LDA predicts that Ta2Mo3 in I4/mmm has a volume per atom of 15.9 Å³ per atom.

r2SCAN predicts that HfNi2Ru4Zn in Amm2 (-1.5% biaxial strain in the (001) plane) has a volume per atom of 13.5 Å³ per atom.